Calculated properties

Q: What does r2SCAN give for the rubidium copper zinc fluoride Rb2CuZnF6 (I4/mmm)?
A: The net magnetization is 0.00 μB/atom.

Task: estimate the r2SCAN+rVV10 result for ordered BBr2Cl (Pm).
Answer: electron effective mass m* 2.70 m_0

Task: estimate the r2SCAN result for CuAu5 intermetallic (P4/mmm).
Answer: interband imaginary permittivity ε″ at 3 eV 7.1 and interband imaginary permittivity ε″ at 5 eV 4.7

Q: What does r2SCAN+SOC give for Al2Si2O7 (C2/c)?
A: The valence-band spin splitting Δ_v is 0.00 meV, the coefficient α of the SOC-induced valence-band spin splitting is 0.00 eV Å, the magnitude of the conduction-band spin splitting is 0.00 meV and the conduction-band spin-splitting coefficient α is 0.00 eV Å.

Q: What does r2SCAN give for CaZn2TeO6 (R3)?
A: The hole effective mass in the ab plane is 7.5 m_0 and the c-axis hole mass m_h,c is 6.3 m_0.

Q: What does r2SCAN+U shifted to the HSE06 gap give for the thallium titanium fluoride Tl3TiF6 (Immm)?
A: The RI at 589 nm (along a) is 1.87, the refractive index n_b at 589 nm is 1.78 and the n_c(589 nm) is 1.85.

Task: estimate the r2SCAN result for the calcium palladium copper germanide Ca2PdCu3Ge4 (P-4m2).
Answer: unscreened free-carrier plasma energy ħω_p 5.65 eV, lowest unscreened intraband plasma energy over electric-field directions 4.34 eV, lowest volume plasmon energy E_p 14.67 eV, plasmonic quality factor −ε_1/ε_2 at 633 nm 1.3, solar absorptance of an opaque sample 31 % and daylight transmittance of a 10 nm film 44 %

Q: What does r2SCAN+rVV10 give for C3H5N3O8 (Cmc21)?
A: The energy separation ΔE to the next valence band is 0.00 eV.

Task: estimate the r2SCAN result for Na3MoN3 (Cc).
Answer: first-order pressure coefficient of the electronic gap 30.9 meV/GPa, theoretical dE_g/d ln V -1.78 eV, theoretical a_V (lowest direct gap) -1.78 eV and bulk modulus B 57.7 GPa

Q: What does r2SCAN+rVV10 shifted to the HSE06 gap give for the cesium sodium rhodium bromide Cs2NaRhBr6 (P-3m1)?
A: The direct absorption onset at α = 1 μm⁻¹ is 3.17 eV, the theoretical absorption onset energy minus bandgap is 0.22 eV, the direct absorption onset at α = 10 μm⁻¹ is 3.85 eV, the α_dir(589 nm) is 0.00 per μm and the ideal solar cell efficiency for a 0.5 μm thick absorber with direct absorption only is 3.0 %.

Task: estimate the r2SCAN result for Y4CoCu3 intermetallic (Pmm2).
Answer: average QTAIM atomic volume of Y 17.7 Å^3, average QTAIM atomic volume of Co 25.2 Å^3 and average QTAIM atomic volume of Cu 24.6 Å^3

Task: estimate the r2SCAN result for ZnAl2O4 spinel (Fd-3m).
Answer: shear modulus 110 GPa, Young's modulus 281 GPa, Poisson's coefficient ν 0.28, ρ 4.62 g/cc, bulk modulus B 213 GPa and A_U 0.73
Experiment gives ZnAl2O4 (Fd-3m) a shear modulus of 95.1 GPa (gahnite, Voigt-Reuss-Hill average, Brillouin scattering), a Young's modulus of 242 GPa (spinel, ceramic, fully dense), a density of 4.607 g/cm³ (spinel, calculated from cell) and a bulk modulus of 204 GPa (spinel, powder, 298 K, isothermal, third-order Birch-Murnaghan fit, high-pressure X-ray diffraction).